Simulation summary

amorphous In-Ga-Zn oxide (In:Ga:Zn = 1:3:6), Zn atom (bonded to 4 O and 1 H; to 4 O without the defect; 1.96 Å from the defect) at interstitial H (charge -1; as H on metal; nearest metals Ga at 1.6 Å, Zn at 2.0 Å, Zn at 2.1 Å, Zn at 3.2 Å and Zn at 3.3 Å) by LAK on r²SCAN geometries (remark: such values missed their lab check; a learned potential made the glass; usually not the lowest form at this charge) → ⁶⁷Zn NMR quadrupolar coupling parameter C_Q 21.3 MHz
amorphous In-Ga-Zn oxide (In:Ga:Zn = 1:1:2), Zn atom (bonded to 4 O at 1.91 to 2.12 Å), defect-free, quenched sample 3 by HSE06 on r²SCAN geometries (remark: such values missed their lab check; a learned potential made the glass; the sign means little, as η is near 1) → ⁶⁷Zn NMR quadrupolar coupling parameter C_Q -17.6 MHz
a-InGaZnO4, Zn atom (bonded to 4 O; 3.95 Å from the defect) at an O vacancy holding one H (charge +1; as H on metal; the missing O was bonded to 1 In, 1 Ga and 1 Zn; nearest metals Zn at 2.0 Å, Ga at 2.0 Å, In at 2.5 Å, Ga at 2.7 Å and Ga at 3.1 Å) by HSE06 on r²SCAN geometries (remark: such values missed their lab check; a learned potential made the glass) → ⁶⁷Zn NMR quadrupolar coupling parameter C_Q 29.1 MHz
amorphous mixed oxide of indium, gallium and zinc in the atomic proportions 4:2:3, Zn atom (bonded to 4 O; 2.10 Å from the defect) at an O vacancy (charge +2; the missing O was bonded to 1 In, 1 Ga and 2 Zn; nearest metals Zn at 2.1 Å, In at 2.5 Å, Ga at 2.6 Å, Zn at 2.7 Å and Zn at 3.5 Å) by HSE06 on r²SCAN geometries (remark: such values missed their lab check; a learned potential made the glass; includes a lasting rearrangement of the glass; the sign means little, as η is near 1) → ⁶⁷Zn NMR quadrupolar coupling parameter C_Q -19.1 MHz
amorphous Ga-Zn oxide (Ga:Zn = 1:5), Zn atom (bonded to 5 O; 3.57 Å from the defect) at an O vacancy holding one H (charge +1; as H on metal; the missing O was bonded to 4 Zn; nearest metals Zn at 1.7 Å, Zn at 2.1 Å, Zn at 2.7 Å, Zn at 2.7 Å and Ga at 3.2 Å) by LAK on r²SCAN geometries (remark: such values missed their lab check; a learned potential made the glass) → ⁶⁷Zn NMR quadrupolar coupling parameter C_Q -18.6 MHz
amorphous In-Ga-Zn oxide (In:Ga:Zn = 1:1:4), Zn atom (bonded to 4 O; 3.29 Å from the defect) at interstitial H (charge -1; as a hydroxyl; nearest metals Ga at 2.4 Å, Zn at 2.5 Å, Zn at 2.6 Å, Ga at 2.8 Å and Ga at 3.0 Å) by HSE06 on r²SCAN geometries (remark: such values missed their lab check; a learned potential made the glass; it may ionize in a larger cell; metals trap two of the electrons, and in HSE06 such forms are almost never as stable as charge +1) → ⁶⁷Zn NMR quadrupolar coupling parameter C_Q 14.1 MHz
In-Zn-O in the amorphous phase (In:Zn at. ratio 1:1), Zn atom (bonded to 4 O; to 5 O without the defect; 3.52 Å from the defect) at an O vacancy holding two H (charge 0; as two H on metals; the missing O was bonded to 3 In and 1 Zn; nearest metals Zn at 1.9 Å, In at 2.1 Å, In at 2.2 Å, In at 2.7 Å and Zn at 3.2 Å) by r²SCAN (remark: such values missed their lab check; a learned potential made the glass; the sign means little, as η is near 1) → ⁶⁷Zn NMR quadrupolar coupling parameter C_Q 19.0 MHz, quadrupole asymmetry parameter η 0.96
Ga-Zn-O in the amorphous phase (Ga:Zn at. ratio 2:1), Zn atom (neighbours O at 1.92, 1.98 and 2.08 Å; H at 1.75 Å; nearest metal Zn at 2.95 Å; 1.75 Å from the defect) at an O vacancy holding one H (charge -1; as H on metal; the missing O was bonded to 2 Ga and 2 Zn; nearest metals Ga at 1.1 Å, Ga at 1.7 Å, Zn at 2.5 Å, Ga at 3.2 Å and Zn at 3.4 Å) by r²SCAN (remark: such values missed their lab check; a learned potential made the glass; metals trap two of the electrons, and in HSE06 such forms are almost never as stable as charge +1; includes a lasting rearrangement of the glass) → ⁶⁷Zn NMR quadrupolar coupling parameter C_Q -20.7 MHz, quadrupole asymmetry parameter η 0.81
In-Zn-O in the amorphous phase (In:Zn at. ratio 1:3), Zn atom (bonded to 4 O; 2.39 Å from the defect) at an O vacancy holding one H (charge +1; as H on metal; the missing O was bonded to 1 In and 3 Zn; nearest metals Zn at 1.9 Å, Zn at 2.0 Å, In at 2.3 Å, Zn at 2.4 Å and Zn at 3.1 Å) by LAK on r²SCAN geometries (remark: such values missed their lab check; a learned potential made the glass) → ⁶⁷Zn NMR quadrupolar coupling parameter C_Q 41.0 MHz
amorphous mixed oxide of indium, gallium and zinc in the atomic proportions 2:1:2, Zn atom (bonded to 4 O; 3.50 Å from the defect) at an O vacancy holding one H (charge +1; as H on metal; the missing O was bonded to 2 In and 2 Zn; nearest metals Zn at 1.8 Å, Zn at 1.9 Å, In at 2.2 Å, In at 2.6 Å and Ga at 3.4 Å) by LAK on r²SCAN geometries (remark: such values missed their lab check; a learned potential made the glass) → ⁶⁷Zn NMR quadrupolar coupling parameter C_Q 17.4 MHz
amorphous In-Zn oxide (In:Zn = 2:1), Zn atom (bonded to 4 O at 1.88 to 2.05 Å), defect-free, quenched sample 1 by r²SCAN (remark: such values missed their lab check; a learned potential made the glass; the sign means little, as η is near 1) → ⁶⁷Zn NMR quadrupolar coupling parameter C_Q 20.6 MHz, quadrupole asymmetry parameter η 0.95
amorphous mixed oxide of indium, gallium and zinc in the atomic proportions 1:3:2, Zn atom (bonded to 5 O; 3.53 Å from the defect) at an O vacancy (charge 0; the missing O was bonded to 2 Ga and 1 Zn; nearest metals Ga at 1.5 Å, Ga at 1.8 Å, Zn at 2.7 Å, Ga at 3.4 Å and Zn at 3.5 Å) by r²SCAN (remark: such values missed their lab check; a learned potential made the glass) → ⁶⁷Zn NMR quadrupolar coupling parameter C_Q -8.9 MHz, quadrupole asymmetry parameter η 0.15
Ga-Zn-O in the amorphous phase (Ga:Zn at. ratio 1:2), Zn atom (bonded to 4 O; 3.25 Å from the defect) at interstitial H (charge -1; as H on metal; nearest metals Zn at 1.7 Å, Zn at 1.7 Å, Zn at 2.8 Å, Ga at 2.8 Å and Zn at 3.1 Å) by r²SCAN (remark: such values missed their lab check; a learned potential made the glass; usually not the lowest form at this charge) → ⁶⁷Zn NMR quadrupolar coupling parameter C_Q 25.8 MHz, quadrupole asymmetry parameter η 0.56
amorphous mixed oxide of indium, gallium and zinc in the atomic proportions 1:2:1, Zn atom (bonded to 4 O at 1.93 to 2.05 Å), non-defective cell, melt-quench realization 3 by r²SCAN with semicore states (remark: such values missed their lab check; a learned potential made the glass) → ⁶⁷Zn NMR quadrupolar coupling parameter C_Q 15.4 MHz
amorphous mixed oxide of indium, gallium and zinc in the atomic proportions 3:1:2, Zn atom (bonded to 4 O at 1.96 to 2.02 Å), non-defective cell, melt-quench realization 5 by HSE06 on r²SCAN geometries (remark: such values missed their lab check; a learned potential made the glass) → ⁶⁷Zn NMR quadrupolar coupling parameter C_Q 32.4 MHz
amorphous mixed oxide of indium, gallium and zinc in the atomic proportions 2:1:1, Zn atom (bonded to 4 O; to 5 O without the defect; 1.96 Å from the defect) at an O vacancy holding one H (charge +1; as H on metal; the missing O was bonded to 1 In, 1 Ga and 2 Zn; nearest metals In at 1.9 Å, Zn at 2.0 Å, Zn at 2.1 Å, Ga at 2.2 Å and Ga at 3.6 Å) by HSE06 on r²SCAN geometries (remark: such values missed their lab check; a learned potential made the glass) → ⁶⁷Zn NMR quadrupolar coupling parameter C_Q 27.9 MHz
amorphous In-Ga-Zn oxide (In:Ga:Zn = 5:1:6), Zn atom (bonded to 4 O; 2.38 Å from the defect) at interstitial H (charge -1; as a hydroxyl; nearest metals Zn at 2.3 Å, Zn at 2.4 Å, In at 2.7 Å, In at 2.7 Å and In at 3.1 Å) by HSE06 on r²SCAN geometries (remark: such values missed their lab check; a learned potential made the glass; metals trap two of the electrons, and in HSE06 such forms are almost never as stable as charge +1; includes a lasting rearrangement of the glass) → ⁶⁷Zn NMR quadrupolar coupling parameter C_Q 19.2 MHz
In-Zn-O in the amorphous phase (In:Zn at. ratio 1:5), Zn atom (bonded to 4 O; 3.23 Å from the defect) at interstitial H (charge -1; as H on metal; nearest metals Zn at 1.6 Å, In at 2.1 Å, Zn at 2.6 Å, Zn at 3.2 Å and Zn at 3.2 Å) by HSE06 on r²SCAN geometries (remark: such values missed their lab check; a learned potential made the glass; usually not the lowest form at this charge) → ⁶⁷Zn NMR quadrupolar coupling parameter C_Q 22.0 MHz